Simulation summary

| compound | symmetry | case | functional | result |
|---|---|---|---|---|
| BaMg2Ag2Ga2 | R-3m, rhombohedral | Zn dopant on a Ga site, substitution level 1/8 | r²SCAN+D3(BJ) | substitutional energy 0.46 eV |
| Hf2NbTe6 | C2/m, monoclinic | - | HISS | DOS near EF (about ±0.2 eV) 0.370 states/eV per atom |